First-principles data

Compound, Space group, System, Theory, Remark, Result
AlFr2Sb2, C2/c, "Cd at the Al position (CdAl), on 1 of 6 sublattice sites", HISS, "doubtful: the average over energy may be far from the value at the Fermi level itself, and can even change the other way", density of electronic states g(E) within roughly 0.4 eV on either side of the Fermi level 0.520 states/eV per atom
antiperovskite ZnCo3C, -, "Cd at the Zn position (CdZn), 25% Cd doping", r²SCAN, -, density of electronic states g(E) within roughly 0.4 eV on either side of the Fermi level 0.821 states/eV per atom; near-E_F spin polarization -62.66 %; total magnetic moment per cell 15.51 Bohr magnetons; maximum local spin moment 1.309 Bohr magnetons